Task: estimate the LAK on r²SCAN geometries result for a Zn atom (neighbours O at 1.93, 1.98, 2.01 and 2.09 Å; nearest metal Zn at 2.76 Å; 2.12 Å from the defect) at an O vacancy holding one H (charge 0; as H on metal; the missing O was bonded to 4 Zn; nearest metals Zn at 1.8 Å, Zn at 1.9 Å, Zn at 2.1 Å, Zn at 2.4 Å and Zn at 3.6 Å) in amorphous gallium-zinc oxide (1:5 Ga:Zn) (remark: a learned potential made the glass; this form is never the stable one in HSE06).
Answer: N_s↑ − N_s↓ in the atom's PAW sphere 0.003 electrons, p spin population ρ_p inside the atom's PAW sphere 0.003 electrons and n_d↑ − n_d↓ in the atom's PAW sphere 0.002 electrons

Task: estimate the r²SCAN result for a Zn atom (neighbours O at 1.90, 2.01, 2.06 and 2.11 Å; nearest metal Ga at 2.73 Å; 2.24 Å from the defect) at an O vacancy (charge +1; the missing O was bonded to 2 Ga and 1 Zn; nearest metals Ga at 1.9 Å, Zn at 2.2 Å, Ga at 2.7 Å, Ga at 3.1 Å and Ga at 3.3 Å) in amorphous gallium-zinc oxide (2:1 Ga:Zn) (remark: a learned potential made the glass; this form is never the stable one in HSE06).
Answer: N_s↑ − N_s↓ in the atom's PAW sphere 0.003 electrons, p spin population ρ_p inside the atom's PAW sphere 0.003 electrons and n_d↑ − n_d↓ in the atom's PAW sphere 0.005 electrons

Q: What does HSE06 on r²SCAN geometries give for an In atom (neighbours O at 2.02, 2.08, 2.08 and 2.09 Å; nearest metal Ga at 3.17 Å; 6.15 Å from the defect) at an O vacancy holding one H (charge 0; as H on metal; the missing O was bonded to 2 In and 1 Ga; nearest metals Ga at 1.6 Å, In at 1.7 Å, Ga at 3.3 Å, In at 3.4 Å and Zn at 3.5 Å) in amorphous In-Ga-Zn oxide (In:Ga:Zn = 2:1:2) (remark: a learned potential made the glass; it may ionize in a larger cell; this form is never the stable one in HSE06)?
A: The N_s↑ − N_s↓ in the atom's PAW sphere is 0.001 electrons, the p spin population ρ_p inside the atom's PAW sphere is 0.000 electrons and the n_d↑ − n_d↓ in the atom's PAW sphere is 0.000 electrons.

Q: What does r²SCAN give for an O atom (neighbours Zn at 1.90 Å (which has 4 O), Zn at 1.95 Å (4 O), In at 2.00 Å (4 O); 2.76 Å from the defect) at an O vacancy holding one H (charge 0; as H on metal; the missing O was bonded to 3 In; nearest metals In at 2.0 Å, In at 2.0 Å, In at 2.3 Å, Zn at 2.8 Å and Zn at 3.0 Å) in amorphous mixed oxide of indium, gallium and zinc in the atomic proportions 4:2:3 (remark: a learned potential made the glass; it may ionize in a larger cell; this form is never the stable one in HSE06)?
A: The N_s↑ − N_s↓ in the atom's PAW sphere is 0.003 electrons and the p spin population ρ_p inside the atom's PAW sphere is 0.067 electrons.

Q: What does HSE06 on r²SCAN geometries give for an O atom (neighbours Zn at 1.98 Å (which has 4 O), In at 2.08 Å (4 O), Ga at 2.20 Å (4 O), In at 2.39 Å (6 O); 1.7 Å from the defect) at an O vacancy with one H 4.0 Å away (charge 0; as H on metal; the missing O was bonded to 2 In and 2 Ga; the metals nearest to the vacant site are In at 1.7 Å, Zn at 1.8 Å, Ga at 2.2 Å, Ga at 3.2 Å and Ga at 3.6 Å) in amorphous mixed oxide of indium, gallium and zinc in the atomic proportions 2:3:1 (remark: a learned potential made the glass; it may ionize in a larger cell; this form is never the stable one in HSE06)?
A: The N_s↑ − N_s↓ in the atom's PAW sphere is 0.007 electrons and the p spin population ρ_p inside the atom's PAW sphere is 0.094 electrons.

Task: estimate the r²SCAN result for a Ga atom (neighbours O at 1.90, 1.91, 1.95, 1.96 and 1.98 Å; nearest metal Ga at 2.81 Å; 2.91 Å from the defect) at an O vacancy holding one H (charge 0; as H on metal; the missing O was bonded to 3 Ga; nearest metals Ga at 1.5 Å, Ga at 2.9 Å, Ga at 3.1 Å, Ga at 3.2 Å and Ga at 3.3 Å) in amorphous gallium-zinc oxide (5:1 Ga:Zn) (remark: a learned potential made the glass; this form is never the stable one in HSE06).
Answer: N_s↑ − N_s↓ in the atom's PAW sphere 0.005 electrons, p spin population ρ_p inside the atom's PAW sphere 0.005 electrons and n_d↑ − n_d↓ in the atom's PAW sphere 0.001 electrons

Q: What does LAK on r²SCAN geometries give for an H atom (neighbours Ga at 1.68 Å (which has 2 O), In at 1.94 Å (5 O); nearest O at 2.69 and 2.74 Å) at an O vacancy holding one H (charge 0; as H on metal; the missing O was bonded to 2 In and 1 Ga; nearest metals Ga at 1.7 Å, In at 2.0 Å, In at 2.4 Å, Ga at 3.3 Å and Zn at 3.4 Å) in amorphous InGaZnO4 (cooled at 3 K/ps) (remark: a learned potential made the glass; it may ionize in a larger cell; this form is never the stable one in HSE06)?
A: The N_s↑ − N_s↓ in the atom's PAW sphere is 0.010 electrons.

Task: estimate the r²SCAN result for an O atom (neighbours In at 2.15 Å (which has 4 O), In at 2.22 Å (5 O), In at 2.27 Å (6 O), In at 2.31 Å (6 O); 2.85 Å from the defect) at an O vacancy with one H 2.9 Å away (charge 0; as H on metal; the missing O was bonded to 3 In and 1 Zn; the metals nearest to the vacant site are In at 2.1 Å, In at 2.2 Å, Zn at 2.3 Å, In at 2.3 Å and In at 3.6 Å) in amorphous mixed oxide of indium, gallium and zinc in the atomic proportions 4:1:1 (remark: a learned potential made the glass; it may ionize in a larger cell; this form is never the stable one in HSE06).
Answer: N_s↑ − N_s↓ in the atom's PAW sphere 0.005 electrons and p spin population ρ_p inside the atom's PAW sphere 0.045 electrons

Task: estimate the r²SCAN result for an In atom (neighbours O at 2.10, 2.15, 2.16, 2.19, 2.36 and 2.36 Å; nearest metal In at 3.12 Å; 4.72 Å from the defect) at an O vacancy with one H 3.2 Å away (charge 0; as H on metal; the missing O was bonded to 4 In; the metals nearest to the vacant site are In at 1.9 Å, In at 2.0 Å, In at 2.4 Å, In at 3.8 Å and In at 3.8 Å) in amorphous In-Ga oxide (In:Ga = 3:1) (remark: a learned potential made the glass; it may ionize in a larger cell; this form is never the stable one in HSE06).
Answer: N_s↑ − N_s↓ in the atom's PAW sphere 0.005 electrons, p spin population ρ_p inside the atom's PAW sphere 0.002 electrons and n_d↑ − n_d↓ in the atom's PAW sphere 0.001 electrons

Q: What does LAK on r²SCAN geometries give for a Ga atom (neighbours O at 1.80, 1.87 and 1.96 Å; nearest metal Ga at 2.86 Å; 4.01 Å from the defect) with the most spin in its sphere at an O vacancy holding one H (charge 0; as H on metal; the missing O was bonded to 2 In and 2 Ga; nearest metals Ga at 1.7 Å, Ga at 2.3 Å, In at 2.4 Å, In at 2.6 Å and Ga at 3.6 Å) in amorphous indium-gallium oxide (1:2 In:Ga) (remark: a learned potential made the glass; it may ionize in a larger cell; this form is never the stable one in HSE06)?
A: The N_s↑ − N_s↓ in the atom's PAW sphere is 0.159 electrons, the p spin population ρ_p inside the atom's PAW sphere is 0.099 electrons and the n_d↑ − n_d↓ in the atom's PAW sphere is 0.004 electrons.

Q: What does HSE06 on r²SCAN geometries give for a Ga atom (neighbours O at 1.78, 1.83, 1.87 and 1.88 Å; nearest metal Ga at 2.98 Å; 7.32 Å from the defect) at an O vacancy holding one H (charge 0; as H on metal; the missing O was bonded to 3 Ga; nearest metals Ga at 1.9 Å, Ga at 1.9 Å, Ga at 2.5 Å, Ga at 3.3 Å and Ga at 3.5 Å) in amorphous indium-gallium oxide (1:5 In:Ga) (remark: a learned potential made the glass; this form is never the stable one in HSE06)?
A: The N_s↑ − N_s↓ in the atom's PAW sphere is 0.003 electrons, the p spin population ρ_p inside the atom's PAW sphere is 0.004 electrons and the n_d↑ − n_d↓ in the atom's PAW sphere is 0.001 electrons.

Q: What does r²SCAN give for a Ga atom (neighbours O at 1.85, 1.85 and 1.88 Å; nearest metal Zn at 2.69 Å; 1.83 Å from the defect) with the most spin in its sphere at an O vacancy holding one H (charge 0; as H on metal; the missing O was bonded to 1 Ga and 3 Zn; nearest metals Zn at 1.6 Å, Ga at 1.8 Å, Zn at 2.2 Å, Zn at 2.7 Å and Zn at 3.5 Å) in amorphous mixed oxide of indium, gallium and zinc in the atomic proportions 1:3:6 (remark: a learned potential made the glass; this form is never the stable one in HSE06)?
A: The N_s↑ − N_s↓ in the atom's PAW sphere is 0.076 electrons, the p spin population ρ_p inside the atom's PAW sphere is 0.094 electrons and the n_d↑ − n_d↓ in the atom's PAW sphere is 0.013 electrons.

Task: estimate the r²SCAN result for an O atom (neighbours In at 2.14 Å (which has 5 O), In at 2.15 Å (3 O), Zn at 2.19 Å (5 O), In at 2.34 Å (6 O); 3.02 Å from the defect) at an O vacancy holding one H (charge 0; as H on metal; the missing O was bonded to 4 In; nearest metals In at 1.8 Å, In at 2.4 Å, In at 2.7 Å, In at 2.7 Å and Zn at 3.4 Å) in amorphous indium-zinc oxide (5:1 In:Zn) (remark: a learned potential made the glass; it may ionize in a larger cell; this form is never the stable one in HSE06).
Answer: N_s↑ − N_s↓ in the atom's PAW sphere 0.004 electrons and p spin population ρ_p inside the atom's PAW sphere 0.042 electrons

Task: estimate the HSE06 on r²SCAN geometries result for a Ga atom (neighbours O at 1.85, 1.85 and 1.89 Å; nearest metal Ga at 2.82 Å; 1.41 Å from the defect) with the most spin in its sphere at an O vacancy with one H 2.9 Å away (charge 0; as H on metal; the missing O was bonded to 3 Ga; the metals nearest to the vacant site are Ga at 1.4 Å, Ga at 1.8 Å, Ga at 2.6 Å, Ga at 3.4 Å and Ga at 3.5 Å) in amorphous Ga2O3 (remark: a learned potential made the glass; this form is never the stable one in HSE06).
Answer: N_s↑ − N_s↓ in the atom's PAW sphere 0.115 electrons, p spin population ρ_p inside the atom's PAW sphere 0.111 electrons and n_d↑ − n_d↓ in the atom's PAW sphere 0.011 electrons

Task: estimate the LAK on r²SCAN geometries result for an In atom (neighbours O at 2.09, 2.09, 2.11, 2.20 and 2.26 Å; nearest metal Zn at 3.21 Å; 4.7 Å from the defect) at an O vacancy holding one H (charge 0; as H on metal; the missing O was bonded to 3 In; nearest metals In at 2.0 Å, In at 2.3 Å, Zn at 2.8 Å, In at 2.8 Å and Zn at 3.2 Å) in amorphous indium-zinc oxide (1:1 In:Zn) (remark: a learned potential made the glass; it may ionize in a larger cell; this form is never the stable one in HSE06).
Answer: N_s↑ − N_s↓ in the atom's PAW sphere 0.002 electrons, p spin population ρ_p inside the atom's PAW sphere 0.001 electrons and n_d↑ − n_d↓ in the atom's PAW sphere 0.001 electrons

Task: estimate the LAK on r²SCAN geometries result for a Ga atom (neighbours O at 1.84, 1.85, 1.89 and 1.94 Å; nearest metal Zn at 3.00 Å; 4.5 Å from the defect) at an O vacancy holding one H (charge 0; as H on metal; the missing O was bonded to 1 Ga and 3 Zn; nearest metals Zn at 1.9 Å, Zn at 2.1 Å, Ga at 2.1 Å, Zn at 3.0 Å and Ga at 3.3 Å) in amorphous Ga-Zn oxide (Ga:Zn = 1:1) (remark: a learned potential made the glass; the structure isn't a minimum in HSE06; it may ionize in a larger cell; this form is never the stable one in HSE06).
Answer: N_s↑ − N_s↓ in the atom's PAW sphere 0.007 electrons, p spin population ρ_p inside the atom's PAW sphere 0.001 electrons and n_d↑ − n_d↓ in the atom's PAW sphere 0.000 electrons